Simulation summary

According to MS1, ZrTiSi2O8 (I-4m2) has a mixing energy relative to ZrSiO4 and TiSiO4 in the I41/amd structure of 20.59 meV per atom.